Q: What does r2SCAN give for Mn2AgAuCu2Al2 (P-4m2)?
A: The largest spin moment on one atom is 3.760 μB.

Task: estimate the OFR2 result for the (11-20) surface of MgZn2O3 (P-3m1) (9.0 Å film).
Answer: ionization energy 4.91 eV

Q: What does PBEsol+DMFT give for the neutral Co vacancy in Co4ZrMg (F-43m, #216) (simulation box of 24 atoms)?
A: The largest lasting moment of a d shell in the paramagnet is 0.515 μB and the largest instantaneous moment of a d shell is 1.516 μB.

Q: What does HSEsol give for the (010) surface of V11Cr (Cmmm) (12.5 Å film) (remark: doubtful: it includes the strain energy of another functional's geometry)?
A: The surface energy is 2.86 J/m².

Task: estimate the vdW-DF3-opt2 result for the AuPtW (101) surface (P4/nmm, #129) (slab thickness = 8.1 Å).
Answer: calculated band gap 0.00 eV

Q: What does BEEF-vdW give for Ca3Na6Ge3Se2Br16 (P1, #1) (middle impurity pair) (remark: doubtful: it includes the strain energy of another functional's geometry)?
A: The interaction energy of the pair (negative for attraction) is -1.523 eV.

Task: estimate the r2SCAN+SOC result for a neutral Cu-on-Y antisite (18-fold site) in Cu5Pt5Y2 (Pmmm, #47) (24-atom supercell, referenced to the pure elements) (remark: doubtful: it includes the strain energy of another functional's geometry).
Answer: formation energy 4.59 eV

Q: What does HSE06 give for a Zn atom occupying a Pd lattice site in Cu5Pd (Cmmm, #65) (Zn doping level: 25%)?
A: The density of states within about 0.4 eV of the Fermi level is 0.217 states/eV per atom.

Q: What does HSE06 give for the Sc2AsS (11-20) surface (R-3m, #166) (slab thickness = 3.7 Å)?
A: The work function is 3.21 eV.

Task: estimate the TASK result for a 2D slab of SnPO3F (P2_1/c, #14) (1 ML).
Answer: calculated smallest direct gap 5.619 eV

Task: estimate the rVV10 result for Sb substituting for Pt (site 1 of 2) in SnPt3Se8 (C2/m) (1 in 6) (remark: doubtful: it relaxed to a cell whose proportions differ from the given one's by over 8%).
Answer: substitution energy 0.92 eV

Q: What does LDA give for a N atom occupying an O lattice site (5-fold site) in MgBaNa2P2O8 (P-3, #147) (1 of 24 replaced)?
A: The net spin moment of the cell is 1 μB and the largest spin moment on one atom is 0.494 μB.

Task: estimate the r2SCAN result for the PtTe5 (100) surface (Cmmm, #65) (slab thickness = 6.2 Å).
Answer: mean distance to the nearest neighbour 2.840 Å, distance between the film's outermost nuclei 3.746 Å and shortest distance between two atoms 2.545 Å

Task: estimate the PBEsol result for Zn2RhHf (Cmm2, #35).
Answer: density of states within about 0.4 eV of the Fermi level 0.578 states/eV per atom, shear modulus (Hill average) 43.39 GPa, Young's modulus (Hill average) 117.5 GPa, Poisson's ratio (Hill average) 0.353, longitudinal speed of sound in a polycrystal 4.156 km/s and transverse speed of sound in a polycrystal 1.979 km/s

Q: What does HSE06 give for a Pb atom occupying a Cu lattice site in NbCuK2S4 (Fddd, #70) (1 of 4 replaced)?
A: The calculated widest gap near the Fermi level is 1.466 eV, the calculated gap between filled and empty levels is 0.971 eV, the net spin moment of the cell is 1 μB and the largest spin moment on one atom is 0.224 μB.

Task: estimate the HISS result for a (001) surface slab of ordered Mg2In2.5Ga0.5 (~14 Å thick, indexed on the ordered crystal's axes, outermost In replaced by Al).
Answer: work function 3.88 eV